Computed values

Task: estimate the HISS result for an O vacancy with added H and F near the interface of amorphous Al2O3 on β-Ga2O3(-201) (1.1 Å deep in a-Al<sub>2</sub>O<sub>3</sub>, measured from interface 1) (remark: one site in one model; its depth differs with its charge; not checked against measurements).
Answer: binding energy (positive if bound) relative to a free H atom and a free F atom (Fermi level at the CBM of β-Ga2O3) 7.36 eV